LAK on r2SCAN geometries gives an O atom (bonded to 2 In and 1 Ga; to 2 In and 2 Ga without the defect; 2.57 Å from the defect) at an O vacancy holding one H (charge +1; as H on metal; the missing O was bonded to 1 In and 2 Ga; nearest metals Ga at 1.8 Å, Ga at 1.8 Å, In at 2.2 Å, Zn at 3.4 Å and In at 3.4 Å) in low-density amorphous InGaZnO₄ (5.53 g/cm³) (remark: such values missed their lab check; a learned potential made the glass) a ¹⁷O quadrupole coupling C_Q (eQV_zz/h) of 4.89 MHz.